DFT results

| Crystal | Space group | Method | Remark | Result |
|---|---|---|---|---|
| monoclinic Tm2NdNa3Te6 | C2/m | r2SCAN+rVV10 | 4f levels left out | calculated band gap 1.4 eV |
| KAl2O2(PO4) | C2/c | HSE06 | - | calculated band gap 6.5 eV |
| monoclinic Sc6CuSe3S2 | C2/m | r²SCAN | - | volume-normalised absorption cross-section of a small spherical particle in water over 400–700 nm 27 μm²/μm³; volume-normalised absorption cross-section of a small spherical particle in water over 700–1350 nm 9.1 μm²/μm³ |
| monoclinic VTl4Cl7 | C2/m | r2SCAN+U+rVV10 | - | electron effective mass along the c axis 23 m0 |
| monoclinic C18H22N2O6 | C2 | r2SCAN+rVV10 shifted to the HSE06 gap | - | n_∞ 1.74; electronic part of the relative permittivity (ε_el) 3.04; n(589 nm) 1.87; zero-frequency electronic birefringence Δn(0) 0.447; 589 nm birefringence 0.716; lowest photon energy with direct absorption coefficient α_dir ≥ 1 μm⁻¹ 2.53 eV |
| monoclinic Zn2Au4Ca3 | C2/m | r²SCAN | - | modulus of rigidity 20.8 GPa; elastic modulus (E) 56.4 GPa; negative ratio of transverse to axial strain 0.36; calculated density 8.76 g/cm³; bulk modulus (K) 61.1 GPa; universal anisotropy factor A_U 0.69 |
| monoclinic ScYNa2S4 | P2/m | r²SCAN | - | a-axis hole effective mass 0.60 m0; effective hole mass parallel to b 0.65 m0; m_h* (⊥ ab plane) 4.8 m0 |
| La5Pd2Au | I4/mcm | r²SCAN | - | fractional change in magnetic moment per fractional change in volume 2.53; bulk modulus (K) 48.8 GPa |
| Ac2CuAlO6 | P4/mmm | r²SCAN | - | Néel temperature T_N 425 K; T_MFA 816 K; paramagnetic Curie–Weiss temperature -666 K |
| orthorhombic Al9Pt4Sc11 | Cmmm | r²SCAN | - | unscreened plasma frequency 2.92 eV; root-mean-square Fermi velocity 3.82 ×10⁵ m/s; ρ_0λ product 24.9 ×10⁻¹⁶ Ω m²; min. plasma freq. 1.65 eV; maximum plasma energy ħω_p 4.33 eV; ρ_0λ along the best axis 13.0 ×10⁻¹⁶ Ω m² |
| orthorhombic GaPtCa | Pnma | r²SCAN | - | unscreened plasma frequency 4.28 eV; root-mean-square Fermi velocity 5.08 ×10⁵ m/s; ρ_0λ product 14.8 ×10⁻¹⁶ Ω m²; min. plasma freq. 3.29 eV; maximum plasma energy ħω_p 5.13 eV; ρ_0λ along the best axis 10.9 ×10⁻¹⁶ Ω m² |
| monoclinic DyTb2Tl3Se6 | C2/m | r2SCAN+rVV10 | - | density-of-states mass of conduction electrons 3.4 m0; effective DOS N_c (T = 300 K) 1.6e+20 cm^-3; CB1–CB2 separation 0.06 eV; hole effective mass 0.28 m0; DOS effective mass m*_DOS (holes) 0.30 m0; effective DOS N_v (T = 300 K) 4.2e+18 cm^-3 |